Simulation summary

1. scandium ruthenium iridium silicide Sc$_{6}$Ru$_{8}$Ir$_{8}$Si$_{7}$ in Fm-3m: DFT (r2SCAN) formation energy per atom -0.75 eV/atom
2. PdHf2O6 in P21/c: DFT (r2SCAN) mean atomic volume 11.4 Å^3/atom
3. Li$_{2}$NiP$_{4}$O$_{12}$ in Pnma: hybrid DFT (HSE06) (remark: the magnetic order is undecided) magnetization M 0.00 μ_B/atom
4. Mn4Sn in I4/m, double counting: fixed, bands: pbesol, kelvin: 600: PBEsol+DMFT at 600 K with a fixed double counting smaller of the magnetic-ion shares of the valence and conduction band edge states in DMFT, taken as 0 when no gap exists or a wide band sets it 0.00 %, mean persistent Mn moment (DMFT) 3.46 μB